First-principles data

Crystal; Symmetry; System; Method; Result
BaCu; R-3m; -; r²SCAN; E_f 0.0 eV/atom
La2GaSi3; Pmm2; on the lattice of Sr2GaSi3; r²SCAN; "average nearest-neighbor distance ⟨d_NN⟩ 2.671 Å; ⟨d_NN⟩ (La site, 12-fold coordination) 3.352 Å"
In2Ga2AlSb5; R3m; -; PET-MAD-S 1.6 (machine-learned potential); "polycrystalline shear modulus in the Voigt-Reuss-Hill approximation 23.83 GPa; VRH Young's modulus 60.88 GPa; C11 80.79 GPa; C12 28.95 GPa; C13 25.02 GPa; C33 90.69 GPa"
K2ThBr6; P-31m; -; r2SCAN+rVV10+SOC; cell volume per atom 39 Å³/atom